First-principles data

With PBE0-D3(BJ)//ωB97X-D3(BJ), we obtain for the gas-phase ion-pair formation e⁻ + Zr(MeCp)2Me → Zr(MeCp)Me⁺ + MeCp⁻ + e⁻ (remark: not checked against measurements) a 0 K thermochemical threshold energy of 8.63 eV.
With r²SCAN+rVV10, we obtain for rutile TiO2 with 2 Al for Ti and 1 O vacancy in 16 formula units (lowest arrangement found, (001) film clamped to the lattice of RuO2, space group Fmm2, the ideal rutile cell's axes a ≤ b) (remark: not checked against measurements; the rutile cell can't hold a distortion that may lower it; functionals disagree on whether it's polar; undoped rutile TiO2 comes out much too soft; includes local shifts around the defects) an average polar displacement of Ti along a of 0.031 Å, a polar displacement parallel to b averaged over titanium sites of 0.031 Å and a site-averaged Ti polar displacement δ$_{c}$ of 0.000 Å.
Calculations on gaseous Te(iPr)Cl (name: chloro(isopropyl)tellurium) with PBE0-D3(BJ)//ωB97X-D3(BJ) (remark: not checked against measurements) yield a first vertical ionization energy of 8.06 eV, an AIE of 7.99 eV, an electron affinity at the fixed neutral geometry of 0.43 eV, an EA (adiabatic) of 1.50 eV and a vertical electron detachment energy of the anion of 2.53 eV.
Calculations on the etch step (*N)2(*NH)Si(OH) + H2O(g) → (*N)2Si(OH)2···*NH2 (H2O adding across the Si-N back bond (to *NH)) on β-Si3N4(0001) with 6.0 OH and 6.0 NH per nm² (1.50 nm² cell) with rev-vdW-DF2//r²SCAN+rVV10 (remark: not checked against measurements; the surface is metastable, as it has a lower form) yield an adsorption energy E$_{ads}$ before reaction (negative = exothermic) of -0.58 eV and an energy change on forming the product from the separated reactants of 0.91 eV.